Compound & Case & Theory & Remark & Adsorption energy (negative if bound) [eV] \\
\hline
RhCp(CO)2 adsorbed on Rh(211) precovered with 7.3 CO per nm² & slab area 1.78 × 10⁻¹⁴ cm² per cell & RPBE//rev-vdW-DF2 & the same calculation in rev-vdW-DF2 missed its lab check on clean surfaces & -0.18 \\
AlCl3 adsorbed on Al/Ni-terminated NiAl(110) precovered with 3.7 (Cp) per nm² & 1.64 nm² cell & rev-vdW-DF2 & this method missed its lab check on clean surfaces; an adsorbed state may be short-lived & -1.17 \\
hexafluoroacetylacetone (enol) adsorbed on aminated monoclinic HfO2(001), with 3.8 bridging NH2 and 3.8 bridging OH per nm² & coverage 0.95 per nm², intact & RPBE-D3//r2SCAN+rVV10 & not checked against measurements; the surface is metastable, as it has a lower form; at best metastable, as a reacted form is lower in r2SCAN+rVV10; a bond of the surface opens & -0.74 \\
(CH3)2NNH2 adsorbed on Ru(0001) precovered with 2.5 acac per nm² & 1.59 nm² cell, acac: acetylacetonate & RPBE//rev-vdW-DF2 & the same calculation in rev-vdW-DF2 missed its lab check on clean surfaces & 0.06 \\
Cu(dmap)2 adsorbed on Al-terminated θ-CuAl2(001) precovered with 5.5 C2H5 per nm² & 1.83 nm² cell, dmap: 1-dimethylamino-2-propoxide & optB88-vdW//rev-vdW-DF2 & the same calculation in rev-vdW-DF2 missed its lab check on clean surfaces; the surface itself rearranges; the layer rearranges into a higher form than its reference, and a lower one may exist; an adsorbed state may be short-lived; it may split as it lands & -1.24 \\
Co(CH$_2$CHCH$_2$)(CO)$_3$ adsorbed on the Cl-precovered (6.4 nm⁻²), Co/Si-terminated CoSi(100) surface & slab area 1.56 × 10⁻¹⁴ cm² per cell & optB88-vdW//rev-vdW-DF2 & the same calculation in rev-vdW-DF2 missed its lab check on clean surfaces; the surface itself rearranges; the layer rearranges into a higher form than its reference, and a lower one may exist & -0.69 \\
adsorbed W(CO)$_6$ on clean In$_{0.5}$Ga$_{0.5}$As(110) & associative (non-dissociative) adsorption at 0.69 nm⁻² & RPBE-D3//r2SCAN+rVV10 & the same calculation in r2SCAN+rVV10 missed its lab check; the alloy is an ordered stand-in & -0.47 \\
aniline adsorbed on hydroxylated MgO(111), with 13.1 bridging OH per nm² & coverage 1.09 per nm², intact & ωB97M-V//r2SCAN+rVV10 & not checked against measurements & -0.61 \\